Compound & Symmetry & Case & Method & Strain energy [meV atom⁻¹] & Average in-plane stress (σ_xx + σ_yy)/2 (tensile > 0) [GPa] \\
\hline
InGa3NAs3 & No. 6 & biaxial ε_∥ = +1%, (010) plane & SevenNet-0 (machine-learned potential) & 1.114 & 0.814 \\